First-principles data

Q: What does r2SCAN give for the (001) surface of Mn2N3Na [Cmc2_1]?
A: The non-dissociative H2O adsorption energy with the r2SCAN functional is -0.57 eV.

Task: estimate the r2SCAN result for the (110) surface of Sn3Te [P4/mmm].
Answer: non-dissociative H2O adsorption energy with the r2SCAN functional -0.22 eV

Q: What does r2SCAN give for the (10-10) surface of B2In3Rh6Sn2 [P-62m]?
A: The non-dissociative H2O adsorption energy with the r2SCAN functional is -0.38 eV.

Task: estimate the r2SCAN result for the (112) surface of Ni3Pd4 [C2/m].
Answer: non-dissociative H2O adsorption energy with the r2SCAN functional -0.59 eV

Q: What does r2SCAN give for the (001) surface of permingeatite (Cu3SbSe4)?
A: The non-dissociative H2O adsorption energy with the r2SCAN functional is -0.40 eV.

Q: What does r2SCAN give for the (0001) surface of HgN2Ti3 [P6_3/mmc]?
A: The non-dissociative H2O adsorption energy with the r2SCAN functional is -0.72 eV.

Task: estimate the r2SCAN result for the (0001) surface of Bi4Pt3Te2 [P31m].
Answer: non-dissociative H2O adsorption energy with the r2SCAN functional -0.13 eV

Task: estimate the r2SCAN result for the (010) surface of CuS2 [Pnnm].
Answer: non-dissociative H2O adsorption energy with the r2SCAN functional -0.37 eV

Q: What does r2SCAN give for the (100) surface of Nb3Ir [Pm-3n]?
A: The non-dissociative H2O adsorption energy with the r2SCAN functional is -0.97 eV.

Task: estimate the r2SCAN result for the (100) surface of BiPtTe [P2_13].
Answer: non-dissociative H2O adsorption energy with the r2SCAN functional -0.24 eV

Q: What does r2SCAN give for the (001) surface of orthorhombic CuS [Cmcm]?
A: The non-dissociative H2O adsorption energy with the r2SCAN functional is -0.24 eV.

Task: estimate the r2SCAN result for the (130) surface of AlHf3N [Cmcm].
Answer: non-dissociative H2O adsorption energy with the r2SCAN functional -1.03 eV

Q: What does r2SCAN give for the (001) surface of CuPd2Ta [Pmmn]?
A: The non-dissociative H2O adsorption energy with the r2SCAN functional is -0.72 eV.

Q: What does r2SCAN give for the (0001) surface of In2NZr2 [P-3m1]?
A: The non-dissociative H2O adsorption energy with the r2SCAN functional is -0.35 eV.

Q: What does r2SCAN give for the (114) surface of D023 Pd3Tl?
A: The non-dissociative H2O adsorption energy with the r2SCAN functional is -0.39 eV.

Q: What does r2SCAN give for the (110) surface of B2 FeV?
A: The non-dissociative H2O adsorption energy with the r2SCAN functional is -0.68 eV.